Simulation summary

single Ag adatom at a close-packed step of Ir(100); transition-state theory on r²SCAN+rVV10 (remark: this method missed its lab check on barriers); hopping rate per path along the step edge, at its foot, at 25 °C: 6.8e+06 s⁻¹; hopping rate per path along the step edge, at its foot, at 100 °C: 9.2e+07 s⁻¹; hopping rate per path along the step edge, at its foot, at 250 °C: 1.8e+09 s⁻¹; hopping rate per path along the step edge, at its foot, at 400 °C: 9.3e+09 s⁻¹
isolated Pt atom adsorbed at the B-type ledge of Zr(0001) (triangular microfacet geometry); transition-state theory on RPBE with PBEsol's prefactor (remark: the same calculation in r2SCAN+rVV10 missed its lab check on barriers; the program warned about an electronic state; the slab's magnetism may be an artefact; only a scale, as the barrier is under 3 kT); hopping rate per path along the step edge, at its foot, at 250 °C: 7.4e+10 s⁻¹; hopping rate per path along the step edge, at its foot, at 400 °C: 1.4e+11 s⁻¹